DFT results

amorphous In2O3, O atom (of a hydroxyl; neighbours In at 2.15 Å (which has 6 O), In at 2.20 Å (6 O), In at 2.29 Å (6 O); H at 0.978 Å; 0.98 Å from the defect) at interstitial H (charge -1; as a hydroxyl; nearest metals In at 2.6 Å, In at 2.7 Å, In at 2.7 Å, In at 2.7 Å and In at 2.9 Å)
functional: r2SCAN ΔSCF
remark: a learned potential made the glass; it may ionize in a larger cell; metals trap two of the electrons, and in HSE06 such forms are almost never as stable as charge +1; without the cell's charged background, about 0.2 eV higher per unit of positive charge
core-electron binding energy shift ΔCEBE of O 1s from the O mean in the defect-free film: 1.87 eV

sellaite (magnesium fluoride), Pt interstitial, in the growth that favours it most, with chemical potentials relative to the elements of 0 eV for Pt
functional: r2SCAN with HSE06 band edges
remark: a lower state may be missing; an unsure finite-size correction; not checked against measurements
formation energy at the VBM for charge state +4: -4.76 eV
formation energy at the VBM for charge state +3: -3.69 eV
formation energy at the VBM for charge state +2: -1.73 eV

zirconium diboride (space group No. 191), Sb diffusing interstitially
functional: optB86b-vdW on r2SCAN geometries
remark: not checked against measurements; may not be converged with the cell's size
transition-state solution energy of Sb, highest saddle, vs. elemental bulk Sb: 15.79 eV

Ru(Me-amd)(CO)2 adsorbed on Ru(10-15) precovered with 23.6 B per nm², 1.69 nm² cell, Me-amd: N,N'-dimethylacetamidinate
functional: optB88-vdW//rev-vdW-DF2
remark: the same calculation in rev-vdW-DF2 missed its lab check on clean surfaces; the search may have missed a lower arrangement of the layer; it binds differently on the clean surface
ΔΔE_ads vs. clean surface (positive = weaker binding): 0.09 eV

wurtzite aluminum nitride, Re substitutional on Al, charge +2, spin 1, about C3v symmetry, nucleus: Al with 4 N at 1.86 to 1.95 Å, 3.19 Å from the atom with the most spin, mean of 6 alike
functional: PBEsol on HSE06 geometries
remark: the isotropic part lacks core polarization
isotropic ²⁷Al HFCC: 10.8 MHz
b(²⁷Al) = (A∥ − A_iso)/2: 1.29 MHz

clean m-HfO2(001), F atom (bonded to C; F-C 1.36 Å; one of 3 alike) of intact adsorbed hexafluoroacetylacetone (enol), coverage 0.95 per nm²
functional: PBEsol ΔSCF on r2SCAN+rVV10 geometries
remark: not checked against measurements; the surface is metastable, as it has a lower form; at best metastable, as a reacted form is lower; a bond of the surface opens
core-level F 1s binding-energy shift (relative to F bonded to C in gaseous Hhfac, F-C 1.35 Å): -1.09 eV

low-cristobalite SiO2(101) (single-silanol coverage: 4.9 nm⁻²), band of the Si-O stretch of OH bonded to Si (the 3rd highest in wavenumber of 3 such; one mode per cell) at the reacting site after the step O-H* + Si(nPr)(OMe)3 → O-Si(OMe)3* + C3H8, 1.6 nm² cell
functional: PBEsol
remark: not checked against measurements; the product may have lower forms; rough, from few k-points
in-plane infrared intensity Ix + Iy per cell: 190 km/mol

beta-Ga2O3 (space group C2/m), Be on Ga's site, on the Ga site with 4 O neighbours at a mean 1.84 Å, net spin 1 μB at charge 0 and 0 μB at charge -1
functional: DD-r2SCAN
remark: the host also self-traps holes; such values missed their lab check
vertical emission energy for recombination of a valence band hole with the defect in charge state -1: 0.47 eV
vertical photoionization energy for hole emission from charge state 0: 3.78 eV

polar orthorhombic ZrO2 (space group Pca2_1) with 9.38% of the cations replaced by La and 9.38% by V, stress-free, one quasi-random Zr26La3V3O64 cell, uniform polarization reversal with the polar and spacer layers swapping roles
functional: HSE06 on r2SCAN+rVV10 geometries
remark: the polar phase is strongly distorted
calculated band gap (at the transition state): 3.60 eV

Si2H6_ads + Br_ads → SiH3SiH2_ads + HBr_ads on the Si-terminated tetragonal MoSi2(112) surface pre-covered by 6.5 bromine atoms per square nanometre, 1.24 nm² cell
functional: r2SCAN+rVV10//rev-vdW-DF2
remark: not checked against measurements; the surface itself rearranges; the layer rearranges into a higher form than its reference, and a lower one may exist; the layer has a lower arrangement that the search missed
ΔrE for separately adsorbed species: 0.97 eV

zinc-blende indium phosphide, Mg-H pair (Mg(In)–H(i)), charge 0, C3v symmetry, local vibrational mode: the 3rd highest of 8, 2-fold degenerate
functional: r2SCAN
remark: the cell may be too small
harmonic wavenumber shift Δν̃ of the ²⁶Mg-labelled defect relative to the ²⁴Mg defect: -2.4 cm^-1

the reaction Mo(acac)3* → Mo(CH3C(O)CC(CH3)O)(acac)2* + H* on Mo(110) precovered with 11.4 Si per nm², 1.75 nm² cell, acac: acetylacetonate
functional: harmonic transition-state theory on optB88-vdW//rev-vdW-DF2
remark: the same calculation in rev-vdW-DF2 missed its lab check on clean surfaces' barriers; may be too fast, as any rise to the separated fragments isn't counted
log10 of the forward rate constant in s⁻¹ at 200 °C: 6.2
log10 of the forward rate constant in s⁻¹ at 300 °C: 7.4
log10 of the forward rate constant in s⁻¹ at 400 °C: 8.3
log10 of the probability of reaction per surface impingement from the gas at 300 °C: -0.1